Formula  Space group  Theory  Remark  top zone-centre optical mode [cm-1]
monoclinic AmBr2  No. 14  DFT (PBEsol)  without LO-TO splitting  147
Mn4P2O9  Pnma  DFT (PBEsol)  without LO-TO splitting  1127